Calculated properties

monoclinic Pt₄Ni₅ (C2/m), (1 1 0) facet, t_film = 6.7 Å by EAM (force field) → surface energy σ 2.78 J/m2
orthorhombic HfTiBi (Pnma), (0 0 1) facet, t_film = 9.1 Å by r2SCAN+SOC (remark: doubtful: it includes the strain energy of another functional's geometry) → surface energy σ 1.25 J/m2
hexagonal Ti₄AlSiN₂ (P6̄m2), (112̄0) facet, t_film = 5.9 Å by PET-MAD-S 1.6 (machine-learned potential) → surface energy σ 2.35 J/m2
tetragonal HfAgGe₂ (P4/nmm), (1 0 0) facet, t_film = 7.7 Å by PET-MAD-S 1.6 (machine-learned potential) → surface energy σ 1.63 J/m2
trigonal TiVN (P3m1), (112̄0) facet, t_film = 4.3 Å by PET-OMat-S (machine-learned potential) → surface energy σ 2.62 J/m2
Ga2STe2 (Imm2), (100) surface, 6.2 Å film by HSEsol+SOC (remark: doubtful: it includes the strain energy of another functional's geometry) → surface energy σ 0.39 J/m2
rhombohedral Pd₃S₂ (R32), (101̄1) facet, t_film = 17.5 Å by TM (remark: doubtful: it includes the strain energy of another functional's geometry) → surface energy σ 0.72 J/m2
tetragonal NbPd₄ (I4/m), (1 0 0) facet, t_film = 12.5 Å by WC (remark: doubtful: it includes the strain energy of another functional's geometry) → surface energy σ 2.36 J/m2
orthorhombic ZnSnO₃ (Pnc2), (0 1 0) facet, t_film = 7.8 Å by rigid-ion Morse (force field) → surface energy σ 1.54 J/m2
WTiSiC3 (P3m1), (11-20) surface, 9.5 Å film by PBEsol → surface energy σ 2.06 J/m2
α-OsP4 (P21/c), (010) surface, 9.3 Å film by HISS (remark: doubtful: it includes the strain energy of another functional's geometry) → surface energy σ 1.90 J/m2
tetragonal MoCo₈ (I4/mmm), (0 0 1) facet, t_film = 5.2 Å by PET-OMat-S (machine-learned potential) → surface energy σ 2.70 J/m2
tetragonal Ir₂PtNiAl₄ (P4mm), (1 1 0) facet, t_film = 6.2 Å by HSE06 (remark: doubtful: it includes the strain energy of another functional's geometry) → surface energy σ 1.93 J/m2
monoclinic Ga₄N₃As (Cm), (0 1 0) facet, t_film = 5.0 Å by HSEsol (remark: doubtful: it includes the strain energy of another functional's geometry) → surface energy σ 0.95 J/m2
tetragonal Ti₄RuCoCu₂ (P4mm), (1 1 0) facet, t_film = 8.6 Å by PBEsol → surface energy σ 2.04 J/m2
tetragonal Fe₄Pt (I4/m), (1 1 0) facet, t_film = 13.8 Å by EAM (force field) → surface energy σ 2.13 J/m2
SrCuSb (P63/mmc), (11-20) surface, 6.7 Å film by r²SCAN → surface energy σ 0.88 J/m2
rhombohedral BaPdZn₂ (R3m), (112̄0) facet, t_film = 8.8 Å by HSE06 (remark: doubtful: it includes the strain energy of another functional's geometry) → surface energy σ 0.69 J/m2
monoclinic K₂CdSbH (P2₁/m), (0 1 0) facet, t_film = 9.6 Å by AM05 (remark: doubtful: it includes the strain energy of another functional's geometry) → surface energy σ 0.34 J/m2
orthorhombic Hf₂B₃ (Cmcm), (1 0 0) facet, t_film = 5.2 Å by HSEsol (remark: doubtful: it includes the strain energy of another functional's geometry) → surface energy σ 3.95 J/m2
L12 MnPt₃, (3 1 1) facet, t_film = 7.0 Å by r²SCAN (remark: doubtful: it includes the strain energy of another functional's geometry) → surface energy σ 2.16 J/m2
CaIn3Bi2 (C2/c), (001) surface, 13.2 Å film by WC (remark: doubtful: it includes the strain energy of another functional's geometry) → surface energy σ 0.55 J/m2
monoclinic TaNb₁₀ (C2/m), (1 0 0) facet, t_film = 16.2 Å by HSE12s (remark: doubtful: it includes the strain energy of another functional's geometry) → surface energy σ 2.44 J/m2
rhombohedral KTaO₃ (R3̄), (101̄1) facet, t_film = 13.6 Å by PBEsol → surface energy σ 0.55 J/m2